DFT results

formula & symmetry & case & experimental value & theory & result \\
\hline
PCl$_{2}$Br & P1, No. 1 & - & - & G0W0+BSE & binding energy E$_{b}$ of the lowest-energy direct exciton 0.933 eV; lowest optically allowed excitonic transition energy 3.507 eV; BSE refractive index at 589 nm 2.006 \\
GaPdV & P$\bar{6}$2m, No. 189 & - & - & GGA-PBEsol & lowest zone-center optical phonon frequency (negative if imaginary) 74.76 cm-1 \\
SrAgZnSi2 & I-4m2 & - & - & SevenNet-l3i5 (machine-learned potential) & lowest zone-center optical phonon frequency (negative if imaginary) 60.79 cm-1 \\
B3 AlAs & - & +1% biaxial strain in the (111) plane & unstrained AlAs (zincblende, F-43m): band gap 2.15 eV (300 K, indirect, excitonic gap, photoluminescence) & DSH & calculated E$_{gap}$ 2.26 eV \\